- RbPrSe2 (space group R-3m), at 1 GPa: PBEsol (remark: doubtful) N(E) within ~0.2 eV of E_F 2.140 states/eV per atom
- tetragonal TiNi₂Pt (space group P4/mmm), +3% (001) biaxial strain: rSCAN (remark: doubtful: the average over energy may be far from the value at the Fermi level itself, and can even change the other way) N(E) within ~0.2 eV of E_F 0.562 states/eV per atom
- Hf2Sn2C3O (space group R-3m), at 15 GPa: TM N(E) within ~0.2 eV of E_F 0.298 states/eV per atom
- Nb3Al2 (space group P4/mbm): WC N(E) within ~0.2 eV of E_F 0.410 states/eV per atom
- hexagonal WTi₂S₆ (space group P6̄m2): LDA N(E) within ~0.2 eV of E_F 0.268 states/eV per atom
- cubic CmPt₂ (space group Fd3̄m), +1% axial strain in the [111] direction: PBEsol N(E) within ~0.2 eV of E_F 0.504 states/eV per atom, max. atomic spin moment m_s 6.693 μ_B, strain energy 1.440 meV atom⁻¹, applied uniaxial stress (σ > 0 for tension) 2.448 GPa
- MnCoPtAl (space group F-43m), +0.5% biaxial strain in the (110) plane: TPSS N(E) within ~0.2 eV of E_F 0.211 states/eV per atom, mean Fermi velocity ⟨v_F⟩ 7.650 10⁵ m/s, spin polarization near the Fermi level 91.68 %, max. atomic spin moment m_s 3.465 μ_B
- tetragonal SrZrSb (space group I4/mmm): LDA N(E) within ~0.2 eV of E_F 0.911 states/eV per atom